Computed values

At the DFT (PBEsol) level, Pb2Sn4S3Se3 (space group P-3m1) (remark: without LO-TO splitting) shows a highest Γ-point phonon frequency of 219 cm⁻¹.

At the MACE-MPA-0 (machine-learned potential) level, TiNb2Ge6 (space group C222) (remark: without LO-TO splitting) shows a highest Γ-point phonon frequency of 270 cm⁻¹.

At the PET-MAD-S 1.6+D3(BJ) (machine-learned potential) level, HgZn4S3Se2 (space group Imm2) (remark: without LO-TO splitting) shows a highest Γ-point phonon frequency of 308 cm⁻¹.

According to MACE-MPA-0 (machine-learned potential), HfZr2NbN4 (space group R3m) (remark: without LO-TO splitting) has a highest Γ-point phonon frequency of 483 cm⁻¹.

At the MACE-MPA-0 (machine-learned potential) level, MgTi2Ir2 (space group P4/mbm) (remark: without LO-TO splitting) shows a highest Γ-point phonon frequency of 275 cm⁻¹.

At the DFT (PBEsol) level, Ni3CuAl2 (space group P4/mmm) (remark: without LO-TO splitting) shows a highest Γ-point phonon frequency of 359 cm⁻¹.

At the MACE-MPA-0 (machine-learned potential) level, Sc4RuCo (space group I422) (remark: without LO-TO splitting) shows a highest Γ-point phonon frequency of 200 cm⁻¹.

At the DFT (PBEsol) level, In4AsSb3 (space group C2/m) (remark: without LO-TO splitting) shows a highest Γ-point phonon frequency of 140 cm⁻¹.